Calculations on Sr2BiInS5 [Cmc21] with DFT (PBEsol) yield a bulk modulus of 47 GPa.
Calculations on BaHfAs₂O₈ [#12] with DFT (PBEsol) yield a bulk modulus of 51 GPa.